{"formula": "Ti6Rh8NiPd", "sg": "I4/mmm", "xc": "r2SCAN", "volume per atom [Å^3/atom]": 14.4}
{"formula": "Ti4WC4N", "sg": "R-3m, rhombohedral", "case": "neutral tungsten vacancy, 40-atom cell", "xc": "r2SCAN", "mean radial shift ⟨Δr⟩ of the defect's first neighbours (negative if inward) [Å]": 0.030, "greatest distance moved by any host atom [Å]": 0.071}
{"formula": "Ca3MnGa3Ge2 (10-10)", "sg": "P-62m, hexagonal", "case": "12.0 Å film", "xc": "PBEsol+DMFT", "largest long-lived d-shell local moment in the paramagnetic state [μB]": 3.384, "instantaneous d-shell moment (maximum over sites) [μB]": 3.533}
{"formula": "NiV2O6 (010)", "sg": "Amm2, orthorhombic", "case": "10.7 Å film", "xc": "PBEsol+U", "VBM depth below vacuum [eV]": 7.46}
{"formula": "LaIr2Al2", "sg": "P4/nmm, tetragonal", "xc": "r2SCAN+D3(BJ)", "volume per atom [Å^3/atom]": 18.6}
{"formula": "YScTa2O8", "sg": "C2, monoclinic", "case": "substitutional nitrogen impurity at the oxygen site (site 4 of 4), 1 in 16", "xc": "r2SCAN", "net μ_spin per cell [μB]": 1, "highest spin magnetic moment among all atomic sites [μB]": 0.537}
{"formula": "Rh2Zn", "sg": "I4/mmm, tetragonal", "xc": "PET-OMAD-S (machine-learned potential)", "G_Hill [GPa]": 107.8, "Hill Young's modulus EH [GPa]": 275.3, "C11 [GPa]": 406.0, "C12 [GPa]": 95.48, "C13 [GPa]": 148.1, "C33 [GPa]": 269.6}
{"formula": "Sc4InAlN6", "sg": "P3m1", "xc": "HSE06", "calculated largest eigenvalue gap in the neighborhood of the Fermi level [eV]": 1.666, "calculated HOMO-LUMO energy gap ΔEHL [eV]": 1.666}